Within r²SCAN, cubic NbW2Cr [F-43m, No. 216] is found to have an interband ε2 (0.5 eV) of 55, an interband ε2 (0.75 eV) of 41, an interband ε2 (1 eV) of 41, an interband ε2 (1.25 eV) of 42, an interband ε2 (1.5 eV) of 28 and an interband ε2 (2 eV) of 24.

triclinic Fe3F8·2H2O [P-1, No. 2] was studied in HSE, where its computed band gap equals 1.3 eV.